Compound	Space group	System	Functional	Remark	Result
Hf1 O4 Zr1	Pc, monoclinic	vacancy-Si pair (VO–SiHf), polar orthorhombic phase, Hf and Zr in alternate (001) planes, charge -1, spin 1/2, on the O site with 2 Hf and 1 Zr at a mean 2.11 Å, about C1 symmetry, nucleus: Si with 2 O at 1.72 to 1.73 Å, part of the defect and with the most spin	PBEsol on HSE06 geometries	the isotropic part lacks core polarization	²⁹Si a_iso -519 MHz; silicon-29 dipolar hyperfine coupling constant (A∥ − A_iso)/2 -48.4 MHz
wurtzite GaN	P63mc	Ca on Ga's site next to Fe on Ga's site, charge -1, spin 5/2, about Cs symmetry, nucleus: Ga with 4 N at 1.94 to 1.96 Å, 3.19 Å from the atom with the most spin, mean of 2 alike	DD-PBE0 on HSE06 geometries	-	⁶⁹Ga quadrupole coupling constant -2.53 MHz; Voronoi spin population of the atom 0.010 electrons
alpha-quartz SiO2	P3221	P on Si's site next to P on Si's site, net spin 0 μB at charge +2 and 1 μB at charge +1	HSE06 hybrid DFT	one charge is never the lowest (negative U); the pair isn't bound at some charges; from an extrapolated curve; such values missed their lab check	Franck–Condon shift dFC in charge state +1, from the geometry of charge state +2 3.49 eV
ferroelectric o-phase (Pca21) Hf0.5Zr0.5O2 (001) layer between two grounded Ag (110) contacts	-	8 cation planes thick, ordered alloy, fcc Ag strained to fit the film, abrupt single-domain model, polarization counted from cubic fluorite, at the interface that the polarization points away from	r2SCAN+rVV10	not checked against measurements; the electrode is strained by up to 6.8%; an electrode reconstructed; the film reconstructed here	vertical distance between the outermost film cations and the electrode's surface plane 3.17 Å; rumpling of the electrode's first atomic plane 0.57 Å; net Bader charge on the half of the electrode adjacent to the interface 1.83 e/nm²; mean O Bader charge (outermost O sites of the film) -1.26 e; z(outermost O) − z(outermost cations) in the film (z pointing outward) 1.26 Å
the reaction BF3* → BF2* + F* on Pt(111)	-	-	RPBE//rev-vdW-DF2	the reactant is unbound in this method, so this means little	Ea from the adsorbed reactant 1.69 eV
amorphous In-Ga oxide (In:Ga = 1:1)	-	O atom (bonded to 3 In; 2.76 Å from the defect) at interstitial H (charge -1; as a hydroxyl; nearest metals Ga at 2.3 Å, In at 2.6 Å, In at 2.7 Å, Ga at 2.7 Å and Ga at 2.7 Å)	r2SCAN meta-GGA	such values missed their lab check; a learned potential made the glass; metals trap two of the electrons, and in HSE06 such forms are almost never as stable as charge +1; includes a lasting rearrangement of the glass	¹⁷O QCC (C_Q) 5.74 MHz; EFG asymmetry parameter η 0.29
adsorbate-free Rh (111) facet	-	Cl atom (bonded to 3 Rh of the surface; one of 2 alike) of the adsorbed product of the step TiCl3* → TiCl2* + Cl* (earlier: TiCl4 dissociates at its bond to Cl), coverage 1.01 per nm²	r2SCAN+rVV10	the product may have lower forms	min. Cl-Rh bond length (to surface) 2.42 Å; largest Cl(adsorbate)–Rh(surface) bond distance 2.45 Å; height relative to the topmost heavy atom of the surface before adsorption 1.9 Å
nitrogen dangling bond with two Ga neighbours and one Al neighbour plus an added H atom, near the interface of Si3N4 grown on the polar faces of Al0.25Ga0.75N	-	1.1 Å into the Al0.25Ga0.75N from interface 2, the N face, (000-1), of Al0.25Ga0.75N against Si3N4	r2SCAN meta-GGA	one site in one model; this method missed its lab check	bond length N-H (q = 0) 1.025 Å; ωe of the N-H stretch, charge state 0 3379 cm^-1; anharmonic ν(N-H), q = 0 3222 cm^-1; harmonic N-D bond-stretching wavenumber, charge state q = 0 2469 cm^-1; ν_anh(N-D), charge 0 2385 cm^-1